Compound  Symmetry  Case  Method  Result
CdZnS2  R3m  -  PBE0@PBE  calculated band gap 2.95 eV
InAlPAs(11-20) surface  R3m  4.1 Å thick film  DFT-PBEsol  surface energy 0.56 J/m2
CdBiO2Cl  P21/m  sheet, 2 layers  HSE06@PBE  calculated band gap 4.07 eV
CsRbW4O12  F-43m  -  PET-OMAD-S (machine-learned potential)  volume 15.4 Å³/atom